Calculated properties

Formula  Symmetry  System  Theory  DOS near E$_F$ (about ±0.4 eV) [states/eV per atom]
AuPt$_3$  Pmmm  neutral Au-on-Pt antisite (Au$_{\mathrm{Pt}}$) (next to 2 Au and 10 Pt), 32-atom cell  HSEsol  0.835